Calculated properties

## amorphous In-Ga-Zn oxide (In:Ga:Zn = 2:3:1), O atom (bonded to 3 Ga; 2.54 Å from the defect) at interstitial H (charge +1; as a hydroxyl; nearest metals Ga at 2.4 Å, Ga at 2.5 Å, In at 2.7 Å, Ga at 2.9 Å and Ga at 3.0 Å)
LAK on r2SCAN geometries results
remark: such values missed their lab check; a learned potential made the glass; the sign means little, as η is near 1
¹⁷O quadrupole coupling C_Q (eQV_zz/h): 3.81 MHz